crystal & case & theory & remark & log10 equilibrium constant (25 °C) \\
\hline
conversion of [Zr(C$_2$H$_3$O$_2$)(OH)(H$_2$O)$_5$]²⁺ to [Zr(C$_2$H$_3$O$_2$)$_2$(H$_2$O)$_4$]²⁺ in water with uptake of one C$_2$H$_4$O$_2$ and loss of 2 H$_2$O & ligand, in any protonation state: acetate & r2SCAN-D4/SMD//B3LYP-D4 with 12 explicit outer waters & not checked against measurements, and ωB97M-V/SMD's mean absolute error on binding constants is 2.5 log units & 2.0 \\